Calculations on polar orthorhombic Pca2₁ HfO2 with a proton bound to O at the 180° domain wall on (100) (with the tetragonal pattern reversed and the polar layers in register, charge +1, defect at (0.25, 0.75, 0.25) of the non-polar parent's cell, 3-fold O site, one defect per 51 Å² of wall, wall moving with oxygen crossing the cation plane) with LDA on r²SCAN+rVV10 geometries (remark: not checked against measurements; uncorrected for its images' field, which can attract the wall) yield an activation energy for the domain wall to step through the defect (easier direction) of 0.013 eV, a barrier to the wall stepping through the defect in the less favorable direction of 0.219 eV, an overall energy barrier for the domain wall to pass the defect, easier direction of 0.474 eV and a largest overall uphill energy for the domain wall to get past the defect, harder of the two directions of 0.489 eV.

Calculations on a vacancy of O at the 180° domain wall on (100) in polar orthorhombic (Pca21) HfO2 (with the tetragonal pattern kept and the polar layers in register, charge 0, defect at (0.25, 0.75, 0.25) of the non-polar parent's cell, 3-fold O site, one defect per 51 Å² of wall, wall moving with oxygen staying in its cation tetrahedron) with PBEsol on r²SCAN+rVV10 geometries (remark: not checked against measurements; the fixed cell favours places midway through a step; depends on the cell's width) yield an activation energy for the domain wall to step through the defect (easier direction) of 0.089 eV, a barrier to the wall stepping through the defect in the less favorable direction of 0.105 eV, an overall energy barrier for the domain wall to pass the defect, easier direction of 0.404 eV and a largest overall uphill energy for the domain wall to get past the defect, harder of the two directions of 0.426 eV.